Computed values

Se1 Te1 Y2 (space group R3m, #160) by DFT (PBEsol) → rigidity modulus 43 GPa, E 109 GPa
Al2 Fe1 Os1 Ta2 (space group Cmcm, #63), (110) slab by DFT (r2SCAN) → E_vac − E_F 4.05 eV
CdBeSe2 (space group I-42d) by HSE06 with spin-orbit coupling where it matters, averaged at 300 K → HSE06 mean hole effective mass m_h* 0.67 m₀
NaLa2Th3 (space group P-3m1), face: (0 0 1) by DFT (r2SCAN) → area-weighted mean surface energy from the Wulff construction 0.64 J m-2, percentage area of the main crystallographic form in the equilibrium habit 46 %, Wulff shape flatness 2.03, elongation of the crystal's equilibrium form 1, sphericity Ψ of the equilibrium particle shape 0.83, E_form (5 nm NP) 0.230 eV atom⁻¹
HfZrO2S2 (space group P21) by hybrid DFT (HSE06) → theoretical E_g (direct) 4.36 eV
Ba4 Ge3 Sr1 (space group I4/mcm, #140), (112) slab by DFT (PBEsol) → E_vac − E_F 2.04 eV
Ti7In2B12 (space group R-3m) by DFT (r2SCAN) → atomic volume 10.2 Å³ per atom
Ag1 Cl6 Cs2 Y1 (space group Fm-3m, #225) by r2SCAN+rVV10, without spin-orbit coupling, averaged at 300 K, over all directions → avg. m_h* 1.22 m₀
Ag1 As1 Ba2 S1 (space group P6₃/mmc, #194), neutral silver-site vacancy, Ag-rich by r2SCAN+rVV10 → formation enthalpy 0.46 eV
Co1 K1 O2 (space group R-3m, #166) by r2SCAN+U+rVV10 → rigidity modulus 96 GPa, E 238 GPa
Mg1 Na4 Ni1 O8 Ti2 (space group P4/mmm, #123) by r2SCAN+U → bulk elastic modulus 101 GPa
Ca2TbAu2As2 (space group R-3m) by DFT (r2SCAN) (remark: 4f moments left out) → magnetic moment 0.00 μ_B/atom
wurtzite ZnTe (space group P6₃mc, #186) by NEVPT2 → position of the ⁴A_2(⁴F) → ⁴T_1(⁴F) band of Co²⁺ 0.7 eV, E(⁴T_1(P)) of Co²⁺ 2.27 eV
Hf2 N9 Na1 Sc6 (space group P-6m2, #187), no spin by DFT (r2SCAN) → formation enthalpy -1.98 eV atom⁻¹
Co6 Ga5 Zn1 (space group P-3m1, #164) by DFT (r2SCAN) → bulk elastic modulus 166 GPa
Ge2 Si1 Sn1 (space group I-42d, #122), start: r²SCAN by GW (G₀W₀@r2SCAN) → theoretical electronic band gap 1.02 eV
Ag4 Cu4 Ga4 Gd1 In3 Se16 (space group P-4, #81) by r2SCAN+rVV10 → formation enthalpy -0.60 eV atom⁻¹
Cd4 Hg1 Se4 Te2 Zn1 (space group P1, #1) by r2SCAN+rVV10 → D_calc 6.07 g/cm³, cohesive energy 2.55 eV atom⁻¹
Ga1 Ta1 Zn2 (space group I4/mmm, #139), (110) slab by DFT (r2SCAN) → γ_surf 1.39 J m-2
Bi2 O3 (space group Fd-3m, #227) by r2SCAN+rVV10 → theoretical electronic band gap 2.92 eV; vs observed: Bi2 O3 (P21/c): band gap = 2.8 eV (approximate)
B2 Be3 Ga4 N12 Si3 (space group Pc, #7) by hybrid DFT (HSE06) → formation enthalpy -0.94 eV atom⁻¹
Be1 Se2 Zn1 (space group Pna2₁, #33) by r2SCAN+rVV10 → formation enthalpy -0.87 eV atom⁻¹
CaGeF6 (space group R-3) by DFT (r2SCAN) → rigidity modulus 18 GPa, E 36 GPa
Y2Mo3O12 (space group C2/c) by DFT (r2SCAN) → theoretical electronic band gap 3.58 eV; vs observed: Y2Mo3O12 (phase not stated): optical gap = 4.1 eV (undoped, sol-gel sample, absorbs water, optical absorption)
Zn2AsCl (space group P41212) by r2SCAN+rVV10 → theoretical E_g (direct) 2.02 eV
Ba7 Nb2 O12 (space group R32, #155) by hybrid DFT (HSE06) → theoretical electronic band gap 4.59 eV
Ba1 Bi1 Li1 Se1 Sr1 (space group P6₃mc, #186) by DFT (r2SCAN) → atomic volume 32.3 Å³ per atom
As7 Te2 Zn12 (space group C2/m, #12) by DFT (PBEsol) → magnetic moment 0.00 μ_B/atom
Cs2 F24 K6 Rb6 Si4 Te3 (space group R-3m, #166) by DFT (r2SCAN) → D_calc 3.14 g/cm³, energy relative to the most stable decomposition products 7 meV/atom, cohesive energy 4.26 eV atom⁻¹
LaPt3Be2 (space group P6/mmm) by DFT (PBEsol) → formation enthalpy -0.95 eV atom⁻¹
Cd5 O6 Zn1 (space group C2/m, #12), neutral cadmium-site vacancy, Cd-rich by DFT (r2SCAN) → formation enthalpy 4.01 eV
cubic Laves phase CuBe₂ by DFT (r2SCAN) → formation enthalpy -0.15 eV atom⁻¹